Computed values

Calculations on CuAu-type In₀.₅Ga₀.₅As (+0.8% biaxial strain in the (001) plane) with PBEsol yield a lowest zone-center optical phonon frequency (negative if imaginary) of 57.32 cm⁻¹.
With LAK, we obtain for PbHg4S5 in Imm2 (remark: doubtful: it includes the strain energy of another functional's geometry) a formation enthalpy of -0.16 eV atom⁻¹.
Calculations on AuCuHg2Si2 in F222 with MACE-MPA-0 (machine-learned potential) (remark: without LO-TO splitting) yield a highest phonon wavenumber at q = 0 (without LO–TO splitting) of 202 cm⁻¹.
With MACE-MPA-0 (machine-learned potential), we obtain for B₁₂LaSn in P4/mmm a modulus of rigidity (Hill average) of 76.32 GPa, an aggregate Young's modulus Y (VRH) of 200.9 GPa, an elastic stiffness constant C11 of 351.4 GPa, an elastic stiffness constant C12 of 90.31 GPa, an elastic stiffness constant C13 of 92.82 GPa and an elastic stiffness constant C33 of 384.4 GPa.